Computed values

| formula | space group | case | measured | theory | remark | result |
|---|---|---|---|---|---|---|
| hexagonal Ni₃Cu₃Sn₂ | P6̄m2 | +1.5% shear deformation between [112̄0] and [11̄00] | - | DFT-LDA | - | electronic density of states near the Fermi level (within about 0.2 eV) 0.515 states/eV per atom; energy relative to the unstrained structure 0.513 meV atom⁻¹; shear stress 0.791 GPa |
| orthorhombic InAlO₃ | Imma | (010) in-plane biaxial strain of -1% | - | DFT (PBE) | - | longest O–neighbour distance in the first coordination sphere 2.059 Å; ε_zz (z normal to the (010) plane) 0.839 % |
| tetragonal YScN₂ | P4/mmm | uniaxial [100] strain of -4.5% | - | DFT (PBEsol) | - | lowest zone-centre optic mode frequency (negative when imaginary) -183.8 cm-1 |
| tetragonal Cu₂TlSe₂ | I4/mmm | uniaxial [100] strain of -1.5% | unstrained Cu2TlSe2 (I4/mmm): a = 3.857, c = 14.038 Å | r2SCAN meta-GGA | - | unit-cell parameter c 14.39 Å; density 7.683 g/cm3; average nearest-neighbour interatomic distance 2.638 Å; smallest first-neighbour distance of selenium 2.443 Å; longest Se–neighbour distance in the first coordination sphere 2.453 Å; strain averaged over the two transverse directions 0.449 % |
| trigonal SnSi₅C₆ | P3m1 | - | - | DFT (PBE) | - | computed minimum direct band gap 2.370 eV |
| orthorhombic TaNbN₂ | Imm2 | - | - | DFT (PBE) | - | CBM effective mass 0.47 mₑ |
| tetragonal MoWO₆ | P4mm | (110) in-plane biaxial strain of +2.4% | - | DFT (PBEsol) | doubtful: the cells may differ in a second way, such as a distortion that only some of them made, so their differences needn't come from the stated change | average nearest-neighbour interatomic distance 1.815 Å; longest Mo–neighbour distance in the first coordination sphere 1.962 Å |
| A15 V₃Si | Pm3̄n | with the lattice vectors of V₃Ge | - | r2SCAN meta-GGA | - | lowest zone-centre optic mode frequency (negative when imaginary) 85.80 cm-1 |
| tetragonal BaCuPbO₄ | I4mm | (100) in-plane biaxial strain of +2.25% | - | DFT (PBEsol) | - | unit-cell parameter c 12.85 Å; density 7.938 g/cm3; average nearest-neighbour interatomic distance 2.112 Å; smallest first-neighbour distance of barium 2.605 Å; longest Ba–neighbour distance in the first coordination sphere 2.857 Å |
| monoclinic HgAlInS₂Se₂ | C2 | - | - | HSE06@PBE | - | computed minimum direct band gap 2.073 eV |
| CuPt-ordered InGaP2 | R3m | +3% biaxial strain in the (0001) plane | - | PBE+D3(BJ) | - | hole effective mass m_h* harmonically averaged over directions 0.367 mₑ; energy relative to the unstrained structure 18.47 meV atom⁻¹; half-trace of the in-plane stress tensor (compression negative) 4.097 GPa |
| W2In2PC | Amm2 | - | - | MACE-MPA-0 (machine-learned potential) | without LO-TO splitting | highest Γ-point phonon frequency 381 cm-1 |